Relaxed structures from a DFT study of Ga on In's site at the P core of the 30° Shockley partial in InP (F-43m)

They can include metastable forms and reference structures, such as a clean host or a free molecule. Learned potentials proposed many of the starting structures, and made any amorphous part.

The defect in the dipole's cell (GaIn287P288, charge -2), relaxed in r2SCAN:
576
Lattice="22.3452 -20.4671 0.9988 21.172 20.4671 -0.9253 0 0 16.707" pbc="T T T"
P 13.008 9.778 -0.403
In 27.555 7.238 -0.253
P 27.526 9.795 -0.252
In 15.434 10.624 -0.273
In 29.919 10.688 -0.336
P 17.89 6.377 -0.228
P 25.15 6.381 -0.194
In 20.307 7.223 -0.19
P 20.291 9.782 -0.204
In 22.705 10.638 -0.198
P 15.469 13.188 -0.245
P 22.721 13.196 -0.156
In 17.893 14.039 -0.167
In 25.134 14.06 -0.191
In 25.22 3.825 -0.137
P 17.967 16.597 -0.071
P 25.185 16.615 -0.105
In 20.394 17.465 -0.046
In 15.629 0.423 0.053
In 27.996 -2.983 0.232
P 13.199 -0.384 0.218
In 13.435 -2.938 0.297
P 30.531 -7.237 0.391
P 32.976 -3.746 0.369
In 11.118 -6.336 0.487
In 32.951 -6.328 0.484
P 11.049 -3.783 0.482
P 8.734 -7.238 0.63
In 6.43 -2.985 0.748
In 35.417 -2.931 0.853
P 6.65 -0.431 0.894
In 4.256 0.433 0.987
P 42.944 -0.444 1.12
In 40.559 0.426 1.18
P 35.616 -0.398 1.286
P 4.435 2.991 1.25
In 6.882 3.823 1.316
P 6.93 6.389 1.423
In 35.926 3.887 1.522
P 35.971 6.438 1.558
In 9.372 7.189 1.615
P 33.52 3.128 1.69
In 31.148 7.303 1.704
P 31.13 9.848 1.732
In 11.797 10.664 1.665
P 11.873 2.762 1.76
P 14.228 6.337 1.768
P 28.765 6.393 1.828
In 16.648 7.202 1.85
P 16.65 9.769 1.824
In 26.322 10.647 1.844
P 19.184 2.976 1.948
In 14.253 3.76 1.858
In 28.827 3.832 1.888
P 21.528 6.379 1.903
In 23.939 7.231 1.893
P 23.913 9.787 1.887
In 19.07 10.626 1.881
P 19.098 13.187 1.923
P 26.324 13.201 1.889
In 21.517 14.048 1.939
P 31.262 -0.456 1.976
P 26.429 2.971 1.955
In 21.593 3.822 1.964
P 21.584 16.607 2.034
In 24.005 17.48 2.003
P 16.929 -0.428 2.112
P 24.176 -0.442 2.101
In 19.323 0.423 2.092
In 26.574 0.416 2.067
Ga 12.048 0.371 2.211
P 19.528 -17.481 2.303
In 21.94 -16.621 2.259
P 22.008 -14.061 2.34
In 24.427 -13.212 2.349
P 19.583 -7.237 2.349
In 21.993 -6.392 2.335
P 21.927 -3.838 2.253
In 17.065 -2.978 2.27
In 24.339 -2.994 2.264
In 33.505 0.661 2.333
In 17.201 -13.187 2.398
P 24.447 -10.651 2.374
P 17.201 -10.634 2.421
In 19.61 -9.791 2.374
In 26.871 -9.814 2.42
P 26.858 -7.252 2.384
In 14.736 -6.377 2.426
P 14.669 -3.828 2.359
P 29.232 -3.844 2.354
In 31.651 -2.954 2.392
In 12.364 -9.77 2.539
In 29.281 -6.403 2.459
P 31.732 -10.695 2.561
P 12.331 -7.218 2.554
P 34.165 -7.224 2.601
In 7.555 -6.39 2.742
In 9.961 -2.908 2.662
In 36.599 -6.403 2.83
P 7.583 -3.849 2.825
P 36.659 -3.842 2.923
In 39.109 -3.011 3.024
In 7.884 0.429 3.007
P 3.026 -0.426 3.071
In 0.628 0.43 3.146
P 39.364 -0.462 3.248
P 10.177 -0.488 3.32
In 36.976 0.371 3.358
P 8.088 2.975 3.422
P 37.098 2.955 3.573
In 10.567 3.676 3.744
P 10.586 6.28 3.721
In 34.771 7.286 3.654
In 32.379 3.992 3.805
P 32.344 6.52 3.795
In 12.993 7.194 3.832
P 13.007 9.775 3.772
In 29.926 10.666 3.839
P 17.892 6.378 3.949
In 27.556 7.24 3.919
P 27.525 9.793 3.923
In 15.43 10.628 3.901
P 15.459 13.195 3.93
P 15.546 2.962 3.967
P 30.036 2.969 3.962
In 17.952 3.821 4.023
In 25.216 3.823 4.036
P 25.152 6.379 3.979
In 20.308 7.224 3.985
P 20.289 9.782 3.971
In 22.704 10.637 3.978
P 22.717 13.194 4.02
In 17.886 14.04 4.012
In 25.128 14.059 3.988
In 30.121 0.388 4.103
P 22.815 2.97 4.059
P 17.952 16.599 4.117
P 25.179 16.614 4.079
In 20.378 17.469 4.129
P 27.733 -0.454 4.192
P 13.327 -0.388 4.196
P 20.568 -0.435 4.178
In 15.727 0.408 4.206
In 22.962 0.416 4.175
P 23.139 -17.476 4.341
In 25.568 -16.625 4.344
In 20.705 -2.986 4.329
In 18.318 -16.629 4.401
P 25.635 -14.061 4.437
In 20.799 -13.21 4.433
P 23.209 -7.245 4.431
In 18.368 -6.387 4.434
P 18.305 -3.836 4.351
P 25.565 -3.85 4.372
In 27.983 -2.998 4.416
In 13.47 -2.944 4.445
P 18.389 -14.065 4.473
In 28.065 -13.221 4.506
P 28.093 -10.653 4.522
P 20.814 -10.65 4.46
In 15.994 -9.787 4.516
In 23.23 -9.803 4.459
P 15.966 -7.238 4.495
In 25.629 -6.406 4.461
P 32.987 -3.734 4.543
P 13.591 -10.637 4.596
In 30.523 -9.809 4.63
P 30.533 -7.231 4.568
In 11.156 -6.411 4.693
In 32.953 -6.32 4.659
P 11.115 -3.876 4.732
P 8.748 -7.259 4.81
In 6.418 -2.972 4.935
In 35.454 -2.973 5.022
P 6.607 -0.416 5.093
In 33.586 0.654 5.131
In 4.219 0.433 5.188
P 42.905 -0.437 5.285
In 40.511 0.426 5.371
P 4.423 2.992 5.439
P 35.829 -0.473 5.487
In 6.869 3.824 5.506
P 6.926 6.388 5.607
In 35.95 3.895 5.674
P 35.976 6.443 5.728
In 9.371 7.18 5.782
In 11.794 10.662 5.838
P 11.829 2.869 5.908
P 33.562 3.104 5.863
P 14.227 6.34 5.941
In 31.14 7.298 5.905
P 31.131 9.837 5.917
In 14.261 3.763 6.021
In 28.814 3.831 6.03
P 28.757 6.389 6.001
In 16.649 7.205 6.024
P 16.648 9.77 5.997
In 26.315 10.628 6.021
P 19.198 2.976 6.122
P 26.419 2.968 6.128
In 21.604 3.823 6.141
P 21.53 6.378 6.077
In 23.94 7.224 6.067
P 23.906 9.779 6.063
In 19.069 10.622 6.057
P 19.094 13.182 6.096
P 26.305 13.179 6.067
In 21.51 14.044 6.114
P 31.464 -0.385 6.181
P 21.568 16.602 6.205
In 23.982 17.478 6.178
P 17.005 -0.439 6.271
P 24.149 -0.447 6.287
In 12.042 0.328 6.338
In 19.382 0.425 6.262
In 26.538 0.414 6.265
In 21.929 -16.62 6.435
P 21.923 -3.838 6.432
In 17.105 -2.989 6.441
In 24.334 -2.997 6.444
P 19.514 -17.479 6.48
P 22.002 -14.058 6.517
In 24.423 -13.208 6.524
P 19.58 -7.236 6.527
In 21.99 -6.393 6.513
P 14.718 -3.848 6.501
P 29.257 -3.82 6.529
In 17.206 -13.186 6.572
P 17.201 -10.633 6.599
P 24.446 -10.646 6.551
In 19.609 -9.79 6.551
In 26.872 -9.806 6.603
P 26.865 -7.242 6.563
In 14.762 -6.398 6.59
In 29.29 -6.385 6.636
In 31.679 -2.91 6.569
P 31.731 -10.702 6.735
In 12.388 -9.852 6.71
P 12.389 -7.321 6.717
P 34.161 -7.226 6.776
In 7.537 -6.437 6.913
In 9.947 -3.116 6.893
In 36.595 -6.408 7.017
P 7.532 -3.898 7.009
P 36.644 -3.849 7.128
In 39.084 -2.995 7.207
P 2.967 -0.429 7.244
In 0.587 0.436 7.307
In 7.658 0.412 7.281
P 39.302 -0.44 7.453
In 36.913 0.456 7.603
P 8.085 2.944 7.605
P 9.929 -0.649 7.715
P 37.093 3.013 7.763
In 34.769 7.255 7.841
In 10.565 3.702 7.943
P 10.576 6.296 7.905
P 13.004 9.777 7.946
In 32.362 3.899 7.956
P 32.353 6.45 7.964
In 12.992 7.197 8.006
In 29.915 10.651 8.018
P 15.554 2.964 8.133
P 29.995 2.996 8.13
P 17.895 6.382 8.123
In 27.553 7.223 8.1
P 20.286 9.781 8.149
P 27.519 9.776 8.101
In 15.43 10.622 8.078
P 15.463 13.186 8.106
In 30.171 0.448 8.212
P 22.819 2.969 8.241
In 17.962 3.825 8.191
In 25.222 3.821 8.217
P 25.147 6.375 8.158
In 20.311 7.225 8.16
In 22.7 10.632 8.155
P 22.705 13.187 8.198
In 17.886 14.037 8.185
In 25.115 14.045 8.165
P 27.776 -0.439 8.343
In 15.825 0.419 8.349
P 17.951 16.595 8.281
P 25.142 16.596 8.254
In 20.374 17.466 8.305
P 13.483 -0.484 8.357
P 20.566 -0.434 8.379
In 22.959 0.415 8.37
P 23.127 -17.472 8.518
In 25.555 -16.615 8.525
P 18.311 -3.838 8.541
In 20.71 -2.986 8.513
In 18.326 -16.613 8.584
P 25.63 -14.055 8.614
In 20.798 -13.202 8.612
P 20.813 -10.642 8.64
In 23.229 -9.797 8.637
P 23.21 -7.238 8.61
In 18.37 -6.391 8.619
In 25.63 -6.398 8.638
P 25.57 -3.84 8.55
In 13.544 -3.027 8.611
In 27.992 -2.984 8.587
P 18.388 -14.051 8.656
In 28.065 -13.229 8.694
P 28.092 -10.66 8.702
In 15.99 -9.795 8.698
P 15.967 -7.243 8.681
P 30.53 -7.236 8.744
P 32.975 -3.744 8.722
P 13.593 -10.667 8.796
In 30.522 -9.814 8.805
In 11.186 -6.567 8.831
In 32.95 -6.326 8.836
P 11.231 -4.061 8.839
P 8.742 -7.28 8.982
In 6.369 -2.99 9.115
In 35.417 -2.929 9.205
P 6.428 -0.44 9.328
In 4.088 0.453 9.382
P 42.911 -0.442 9.46
In 40.533 0.429 9.525
P 35.621 -0.395 9.638
P 4.409 2.997 9.618
In 6.879 3.789 9.701
P 6.927 6.362 9.792
In 35.926 3.888 9.881
P 35.968 6.438 9.928
P 9.992 -0.659 9.973
P 33.52 3.127 10.047
In 9.365 7.186 9.97
In 11.795 10.663 10.016
P 11.896 2.902 10.072
P 14.245 6.374 10.113
In 31.145 7.285 10.059
P 31.133 9.826 10.088
In 14.301 3.81 10.192
In 28.824 3.824 10.244
P 28.761 6.383 10.184
In 16.666 7.222 10.201
In 23.94 7.227 10.247
P 16.654 9.782 10.177
P 23.91 9.782 10.239
In 19.073 10.63 10.236
In 26.319 10.635 10.196
P 26.317 13.187 10.236
P 31.264 -0.456 10.332
P 19.192 2.978 10.299
P 26.426 2.967 10.312
In 21.599 3.824 10.316
P 21.53 6.379 10.255
P 19.09 13.188 10.276
In 21.506 14.044 10.294
In 12.274 0.373 10.423
In 26.569 0.413 10.428
P 21.553 16.599 10.387
In 23.965 17.471 10.358
P 16.982 -0.432 10.479
P 24.168 -0.441 10.471
In 19.364 0.426 10.459
In 21.926 -16.614 10.614
P 21.923 -3.834 10.618
In 17.109 -2.983 10.629
In 24.336 -2.993 10.624
P 19.517 -17.479 10.658
P 22.001 -14.055 10.694
In 24.42 -13.207 10.704
P 24.443 -10.647 10.728
In 19.605 -9.788 10.733
P 26.856 -7.251 10.74
P 19.578 -7.232 10.715
In 21.99 -6.39 10.694
P 14.728 -3.857 10.716
P 29.231 -3.845 10.708
In 31.651 -2.955 10.747
In 33.508 0.66 10.688
In 17.197 -13.184 10.758
P 17.195 -10.628 10.788
In 26.869 -9.812 10.78
In 14.761 -6.406 10.78
In 29.28 -6.405 10.814
In 9.995 -3.11 10.845
P 31.729 -10.698 10.914
In 12.388 -9.853 10.907
P 12.386 -7.322 10.926
P 34.163 -7.225 10.953
In 7.548 -6.414 11.084
In 36.597 -6.403 11.183
P 7.571 -3.87 11.158
P 36.656 -3.842 11.277
In 7.894 0.342 11.336
In 39.104 -3.011 11.38
P 2.902 -0.437 11.443
In 0.538 0.44 11.51
P 39.364 -0.461 11.608
In 36.976 0.37 11.716
P 8.158 2.892 11.77
P 37.095 2.955 11.933
In 34.772 7.289 12.032
In 10.612 3.703 12.119
P 10.59 6.298 12.078
P 13.008 9.784 12.124
In 32.38 3.992 12.163
P 32.344 6.52 12.155
In 13.001 7.206 12.184
In 29.925 10.662 12.187
P 15.547 2.974 12.313
P 30.036 2.969 12.319
P 17.896 6.382 12.301
P 25.15 6.378 12.334
In 20.312 7.225 12.339
In 27.555 7.238 12.274
P 20.291 9.782 12.325
P 27.524 9.791 12.276
In 15.432 10.634 12.256
In 22.705 10.635 12.331
P 15.458 13.199 12.284
In 25.125 14.053 12.336
P 22.81 2.97 12.417
In 17.957 3.824 12.371
In 25.212 3.821 12.392
P 22.714 13.191 12.371
In 17.885 14.042 12.369
P 25.169 16.605 12.415
P 27.734 -0.454 12.549
In 15.738 0.422 12.537
In 22.947 0.416 12.547
In 30.123 0.389 12.459
P 17.948 16.6 12.474
In 20.373 17.468 12.493
P 13.361 -0.439 12.606
P 20.547 -0.43 12.573
P 23.121 -17.47 12.697
In 25.552 -16.612 12.707
P 18.299 -3.826 12.737
P 25.564 -3.847 12.73
In 20.701 -2.982 12.699
In 18.312 -16.626 12.758
P 18.387 -14.063 12.831
P 25.628 -14.052 12.793
In 20.796 -13.208 12.79
P 20.812 -10.647 12.818
In 23.227 -9.801 12.815
P 23.208 -7.243 12.788
In 18.363 -6.38 12.804
In 25.627 -6.403 12.816
In 13.495 -2.99 12.78
In 27.983 -2.998 12.771
In 28.066 -13.233 12.871
P 28.095 -10.662 12.877
In 15.99 -9.775 12.887
P 15.958 -7.222 12.883
P 30.534 -7.236 12.923
P 32.988 -3.736 12.897
P 13.591 -10.634 13.001
In 30.524 -9.816 12.988
In 11.159 -6.431 12.988
In 32.953 -6.323 13.014
P 11.134 -3.899 12.97
P 8.748 -7.263 13.152
In 6.402 -2.966 13.273
In 35.454 -2.975 13.378
P 6.531 -0.417 13.396
In 4.167 0.437 13.495
In 33.59 0.654 13.487
P 42.889 -0.439 13.674
In 40.499 0.425 13.742
P 35.832 -0.476 13.846
P 4.432 2.988 13.779
In 6.907 3.765 13.852
In 35.95 3.897 14.036
P 6.938 6.345 13.955
P 35.978 6.445 14.099
P 9.808 -0.575 14.201
P 33.563 3.105 14.22
In 9.375 7.167 14.151
In 11.795 10.659 14.196
P 11.89 2.912 14.268
P 14.245 6.376 14.293
In 31.142 7.315 14.261
P 31.129 9.857 14.275
In 14.289 3.809 14.376
In 28.815 3.838 14.385
P 21.527 6.375 14.434
P 28.76 6.398 14.357
In 16.665 7.223 14.378
In 23.938 7.225 14.423
P 16.657 9.785 14.351
P 23.909 9.781 14.417
In 19.078 10.631 14.412
In 26.318 10.636 14.374
P 26.313 13.187 14.413
P 31.467 -0.385 14.535
P 19.181 2.976 14.481
P 26.42 2.972 14.483
In 21.592 3.818 14.498
P 19.103 13.189 14.45
In 21.52 14.049 14.469
In 24.005 17.478 14.527
P 24.149 -0.446 14.647
In 19.303 0.422 14.644
In 26.537 0.417 14.62
P 21.586 16.606 14.559
P 16.895 -0.418 14.681
In 12.06 0.365 14.696
P 19.51 -17.481 14.835
In 21.923 -16.619 14.793
P 21.922 -3.838 14.795
In 17.065 -2.969 14.812
In 24.333 -2.996 14.802
P 22.001 -14.058 14.872
In 17.206 -13.182 14.931
In 24.42 -13.206 14.883
P 24.448 -10.645 14.904
In 19.61 -9.788 14.91
P 19.58 -7.234 14.89
P 26.867 -7.241 14.914
In 21.99 -6.392 14.871
P 14.663 -3.8 14.913
P 29.259 -3.821 14.882
In 31.681 -2.91 14.923
P 17.202 -10.629 14.963
In 26.872 -9.804 14.952
In 14.732 -6.356 14.969
In 29.293 -6.386 14.989
In 9.921 -2.939 15.046
P 31.732 -10.712 15.094
In 12.367 -9.771 15.087
P 12.336 -7.22 15.104
P 34.161 -7.229 15.131
In 7.543 -6.412 15.253
P 7.556 -3.878 15.328
In 36.595 -6.409 15.374
P 36.646 -3.85 15.485
In 7.888 0.382 15.507
In 39.086 -2.997 15.568
P 3.011 -0.429 15.606
In 0.623 0.432 15.676
P 39.304 -0.444 15.826
In 36.915 0.452 15.965
P 8.13 2.927 15.968
P 37.098 3.007 16.119
In 34.762 7.288 16.197
In 10.6 3.678 16.317
In 32.363 3.909 16.309
P 10.591 6.281 16.272
P 32.353 6.462 16.318
In 12.998 7.197 16.367
P 15.529 2.973 16.498
P 29.998 3.002 16.483
In 30.175 0.453 16.563
P 22.815 2.97 16.595
In 17.944 3.817 16.554
P 20.544 -0.434 16.729
P 27.782 -0.437 16.693
In 22.941 0.416 16.721
P 23.139 -17.474 16.866
In 18.329 -16.617 16.941
In 25.569 -16.623 16.869
P 18.289 -3.831 16.898
P 25.576 -3.841 16.902
In 20.692 -2.986 16.869
P 18.393 -14.056 17.008
P 25.635 -14.06 16.965
In 20.802 -13.205 16.968
In 28.07 -13.231 17.027
P 28.094 -10.661 17.046
P 20.819 -10.646 16.993
In 23.233 -9.799 16.991
P 15.951 -7.226 17.041
P 23.216 -7.241 16.962
In 18.358 -6.384 16.974
In 25.634 -6.399 16.99
In 15.984 -9.779 17.054
P 13.579 -10.626 17.155
In 30.523 -9.814 17.158
